At the RPBE + defect scattering theory level, the Sn interstitial in cobalt disilicide in Fm-3m (remark: not checked against measurements; may not be converged with the cell's size) shows a specific residual resistivity (dilute limit) of 7.86 μΩ cm per at.%.
At the RPBE on rescaled r²SCAN geometries level, an unsupported Ø 0.81 nm nanowire with [111] axial orientation, made of rhodium aluminide in Pm-3m (20 atoms per unit cell, composition Al10Rh10) (remark: this method missed its lab check on elements' work functions) shows a workfunction ϕ of 4.30 eV.
According to PBEsol + Landauer transport, Mn on Ti sites of the (011) twin boundary in the C54 polymorph of TiSi2 (solute loading 3.53 atoms nm⁻², a the shortest axis, c the longest) (remark: the same calculation in r2SCAN missed its lab check on pure metals' clean boundaries; the solute hardly binds there; the solute's site lies off the boundary plane; what a magnetic solute adds depends strongly on the functional; the functionals differ on the solute's moment; may not be converged; its magnetic state is unsure) has a spin-up specific resistance of 4.33 fΩ m² and a RA_↓ of 4.27 fΩ m².
According to HSE06 ΔSCF on r²SCAN+rVV10 geometries, a Hf atom (in C8H20HfN2; bonded to 2 N, and to 4 O of the surface) of the adsorbed product of the step O-H* + O-Hf(NEt2)3* → (O)2Hf(NEt2)2* + HNEt2 (earlier: Hf(NEt2)4 binds at O-H and loses NEt2 as HNEt2) on OH-terminated m-HfO2(-111) (terminal OH: 2.3 nm⁻², bridging OH: 2.3 nm⁻²) (adsorption density 0.76 nm⁻²) (remark: its lab check passed, but had no case like this; the product may have lower forms; less sure for a transition metal in a compound) has a Hf 4f7/2 relative binding energy (substrate line set to zero) of -1.00 eV.
At the detailed balance with unit sticking on rev-vdW-DF2 level, CH3CH2CH3 adsorbed on Al-terminated Al3Ti(110) (remark: this method missed its lab check on binding energies) shows a log10 of the thermal desorption rate constant k_des in s⁻¹ at 200 °C of 12.4, a log10 of the thermal desorption rate constant k_des in s⁻¹ at 300 °C of 12.7 and a log10 of the thermal desorption rate constant k_des in s⁻¹ at 400 °C of 12.9.
According to LAK ΔSCF on r²SCAN geometries, a Ga atom (with a share of the trapped electrons; neighbours O at 1.94, 2.01 and 2.05 Å; nearest metal In at 2.68 Å; 1.8 Å from the defect) at an O vacancy holding one H (charge -1; as H on metal; the missing O was bonded to 1 In and 2 Ga; nearest metals Ga at 1.8 Å, Ga at 1.8 Å, In at 2.1 Å, Ga at 3.6 Å and Ga at 3.6 Å) in amorphous In-Ga-Zn oxide (In:Ga:Zn = 2:3:1) (remark: not checked against measurements; a learned potential made the glass; it may ionize in a larger cell; metals trap two of the electrons, and in HSE06 such forms are almost never as stable as charge +1; without the cell's charged background, about 0.2 eV higher per unit of positive charge) has a Ga 2p core-level shift (CLS) from the mean Ga binding energy in the pristine film of -0.53 eV.
According to HSE06 on r²SCAN+rVV10 geometries, CaHfO3 in its perovskite form (biaxially strained (001) film, ε = +2%, space group P21/m) (remark: not checked against measurements) has a calculated band gap Eg of 6.10 eV.
According to PBE0-D3(BJ)//ωB97X-D3(BJ), the fragmentation of an isolated SiH3SiH molecule into SiH⁻ and SiH3 upon electron attachment (remark: not checked against measurements) has a thermochemical threshold at 0 K of 1.24 eV.
At the HSE06 level, a Fe-on-Ga substitution in indium gallium zinc oxide in P2/m (Ga and Zn ordered in rows, charge +1, spin 2, about Cs symmetry, nucleus: In with 6 O at 2.13 to 2.33 Å, 3.66 Å from the atom with the most spin, mean of 2 alike) shows an integrated spin magnetization in the atom's Voronoi volume of 0.003 electrons, a site-projected net spin of s character (PAW sphere) of 0.001 electrons and a site-projected net spin of p character (PAW sphere) of 0.002 electrons.
At the r²SCAN+rVV10 level, the etch step *AlI + *I → AlI2(g) (the Al is an adatom, and takes I from the terrace) on Al(111) whose terrace holds 0.9 I atoms per nm² (lateral cell area of 1.10 nm²) (remark: the saddle may be that of another motion) shows a ΔE_ZPE for the activation barrier of 0.00 eV.
At the PBEsol on HSE06 geometries level, a P-site vacancy in cubic gallium monophosphide (charge +2, spin 1/2, about C3v symmetry, nucleus: Ga with 3 P at 2.31 Å, 4.32 Å from the atom with the most spin) (remark: this charge is never the stable one) shows an integrated spin magnetization in the atom's Voronoi volume of 0.135 electrons.
According to r²SCAN+rVV10, substrate-free 1L 2H-MoTe2 with one Ti adatom (remark: the same atoms are lower as another defect; not checked against measurements) has a formation enthalpy of the neutral defect relative to hcp Ti of 3.03 eV.
According to PBEsol + Kubo-Greenwood, randomly distributed substitutional Ru on Cu sites in copper in Fm-3m (c = 2.9/100 per lattice site, no phonons, direction-averaged) (remark: not checked against measurements; over 15% unsure, as the sampled cells differ) has a residual (zero-temperature) resistivity of 23.3 μΩ-cm and a residual electrical resistivity normalized by defect concentration of 8.1 μΩ cm per % of sites.
At the ωB97M-V//ωB97X-D3(BJ) level, gaseous Ni(CO)3(PF3) (name: tricarbonyl(trifluorophosphine)nickel) shows an E(cation//cation) − E(cation//neutral) of -0.70 eV.
At the r²SCAN + spin-orbit coupling + Boltzmann transport with a constant relaxation time level, Li4Ba3Bi4 in Immm (r2SCAN structure, axes a < b < c) (remark: the same calculation in r2SCAN missed its lab check on Hall coefficients for a constant mean free path; without dispersion, so weakly bound layers or chains may lie too far apart; so anisotropic that a polycrystal's value can lie far from the mean) shows an ordinary Hall coefficient R0 at 295 K in a weak field parallel to a (negative for electron-like carriers) of 27.6 ×10⁻¹⁰ m³/C, a low-field Hall coefficient R0 for H ∥ b at T = 295 K of 134 ×10⁻¹⁰ m³/C, an ordinary weak-field Hall coefficient at 295 K with the field along the c axis (negative for electron-like carriers) of -5.68 ×10⁻¹⁰ m³/C and a directional mean of the ordinary Hall coefficient for ωcτ ≪ 1 at 295 K (RH < 0 for electrons) of 52.0 ×10⁻¹⁰ m³/C.
At the ωB97X-D3(BJ) level, gaseous Htfac⁻ (doublet, anion of: trifluoroacetylacetone (enol)) shows a lowest Hirshfeld (stockholder) charge at any one fluorine centre of -0.13 e, a maximum F partial atomic charge (Hirshfeld) of -0.10 e, a least positive Hirshfeld partial charge on a single carbon atom bearing no hydrogen of -0.08 e, a maximum Hirshfeld charge q of an individual C atom lacking a bond to H of 0.17 e, a net Hirshfeld charge on the OH fragment of -0.13 e and a net Hirshfeld charge on the CH fragment of -0.16 e.
According to r²SCAN+rVV10, the etch step (*O)3SiF + HF(g) → (*O)2SiF2 + *OH (HF breaking the Si-O back bond) on low-cristobalite SiO2(101) surface with 4.9 F per 100 Å² (periodic slab with a lateral area of 1.63 nm²) (remark: not checked against measurements) has an adsorption energy ΔE_ads of the unreacted species (more negative = more strongly bound) of -0.27 eV, a ΔE_rxn from isolated reactants to product of 0.03 eV and a net energy change from non-interacting reactants to product at the preferred site among those tested of -0.40 eV.
At the RPBE on r²SCAN geometries level, a Fe-on-Si substitution in nickel monosilicide in Pnma (rich conditions defined by equilibrium with the elemental solids or by vacancy formation energies falling to zero, other intermetallic or compound phases disregarded) (remark: not checked against measurements) shows a Fe impurity formation energy in the Ni-rich limit, referenced to bulk Fe of 0.62 eV and a Fe impurity formation energy in the Si-rich limit, referenced to bulk Fe of 1.55 eV.
According to HSE06, O_i point defect near the interface of a-SiO2 on a-InGaZnO4 (in the amorphous InGaZnO4 layer, 6.2 Å away from interface 2, +2 state bound to 1 In + 1 O + 1 Zn, -2 state to 2 Ga + 1 In + 1 Zn) (remark: one site in one model; a metastable level; includes a wider rearrangement of the stack; not converged with the cell's size; its depth differs with its charge; this method missed its lab check) has a (-1/-2) charge transition level above the VBM of amorphous InGaZnO4 of 1.44 eV, an Ec − E(-1/-2), amorphous InGaZnO4 of 1.18 eV, a (-1/-2) charge transition level above the VBM of amorphous SiO2 of 2.62 eV and an Ec − E(-1/-2), amorphous SiO2 of 4.85 eV.
According to r²SCAN+rVV10, the reaction H2O(g) → OH* + H* (dissociative adsorption) at the two atoms of one dimer (bare Ge and bare Ge) on otherwise H-passivated Si(001)-2×1 surface (2.36 nm² slab cell) has a bond distance of the new O-Ge bond in the product state of 1.80 Å and a bond distance of the new H-Ge bond in the product state of 1.54 Å.
At the HSE06 on r²SCAN geometries level, an O atom (bonded to 2 Ga and 1 Zn; to 1 In and 2 Ga without the defect; 2.58 Å from the defect) at an O vacancy (charge +2; the missing O was bonded to 2 Ga and 1 Zn; nearest metals Zn at 2.2 Å, Ga at 2.3 Å, Ga at 2.6 Å, Zn at 3.3 Å and Zn at 3.5 Å) in amorphous In-Ga-Zn oxide (In:Ga:Zn = 1:2:1) (remark: such values missed their lab check; a learned potential made the glass) shows a C_Q(¹⁷O) of 4.70 MHz.
According to scalar-relativistic LDA, an isolated Cl⁰–Cl⁰ atom pair (vs. Ecm, classical scattering on the repulsive part of V(r), lowest state found) (remark: not checked against measurements) has a diffusion cross-section Q⁽¹⁾ at E = 100 eV of 3.25 Å², a diffusion cross-section Q⁽¹⁾ at E = 300 eV of 1.90 Å², a diffusion cross-section Q⁽¹⁾ at E = 1000 eV of 0.823 Å² and a diffusion cross-section Q⁽¹⁾ at E = 3000 eV of 0.355 Å².
At the ωB97M-V//ωB97X-D3(BJ) level, the gas-phase dissociative electron attachment e⁻ + WS3 → WS2 + S⁻ (remark: not checked against measurements; a ground state's spin is unsure) shows a thermochemical threshold at 0 K of 2.48 eV.
According to rev-vdW-DF2, Ti(CH3CH(CH3)OH)(CH3CH(CH3)O)3(NH) adsorbed on N/Ti-terminated TiN(100) has a shortest Ti–N bond length between adsorbate and surface of 2.13 Å, a shortest bond from adsorbate Ti to surface Ti of 2.88 Å, a shortest O–Ti bond length between adsorbate and surface of 2.08 Å, a shortest N–Ti bond length between adsorbate and surface of 2.05 Å, a maximum C-C bond length within the adsorbate of 1.53 Å and a maximum Ti–O bond distance in the adsorbate of 2.52 Å.